First-principles data

Within HSE, interstitial Co in amorphous HfO2 (mean over sites) (remark: this method missed its lab check; a learned potential made the glass) is found to have a vertical defect level above Ev, charge state +1 to +2 of 2.20 eV, an unrelaxed charge transition level, energy below E_CBM, +1 → +2 in the +1 geometry of 3.45 eV, a vertical defect level above Ev, charge state 0 to +1 of 3.31 eV and an unrelaxed charge transition level, energy below E_CBM, 0 → +1 in the 0 geometry of 2.34 eV.